Computed values

## InScN₂ in P3m1
DFT-LDA results
remark: doubtful: it includes the strain energy of another functional's geometry
E − E(P3̄m1 order, 50% unlike pairs): 18.69 meV atom⁻¹

## Cu2SnBi in P-3m1, P-3m1 order with 25% unlike pairs
N12 results
remark: doubtful: it includes the strain energy of another functional's geometry
E − E(P3̄m1 order, 50% unlike pairs): -1.948 meV atom⁻¹